Calculated properties

Crystal  Case  Theory  Remark  Result
bilayer of GaSe-type Ga2SeTe (Se-Ga-Ga-Te from the bottom) on SnSe2 in AbC AbbA stacking  stacking sequence read from the bottom up, capital letters denote anions, lattice-matched by strain  optB86b-vdW  not checked against measurements; rough, as the gap is nearly or fully closed  potential step ΔV (upper minus lower vacuum) 480.4 mV; interlayer shear mode frequency in the rigid-layer approximation 16.3 cm^-1; layer-breathing phonon frequency with the layers treated as rigid 24.5 cm^-1
AbC CbA-stacked ZrSSe/HfSe2 heterobilayer with ZrSSe on top, ordered S-Zr-Se from the bottom  stacking sequence read from the bottom up, capital letters denote anions, lattice-matched by strain  HSE06-D3(BJ) on r2SCAN+rVV10 geometries  not checked against measurements  potential step ΔV (upper minus lower vacuum) -87.3 mV
bilayer van der Waals heterostructure of MgCl2 on PtSe2 in the antiparallel AbC AcB configuration  stacking sequence read from the bottom up, capital letters denote anions, lattice-matched by strain  rev-vdW-DF2  not checked against measurements  potential step ΔV (upper minus lower vacuum) 206.2 mV; interlayer shear mode frequency in the rigid-layer approximation 17.1 cm^-1; layer-breathing phonon frequency with the layers treated as rigid 32.7 cm^-1
parallel GaSe-type AlSe/ZrS2 heterobilayer (AlSe on top) in AbC/AbbA stacking  stacking sequence read from the bottom up, capital letters denote anions, lattice-matched by strain  optB86b-vdW  not checked against measurements  potential step ΔV (upper minus lower vacuum) 119.2 mV; interlayer shear mode frequency in the rigid-layer approximation 18.5 cm^-1; layer-breathing phonon frequency with the layers treated as rigid 35.6 cm^-1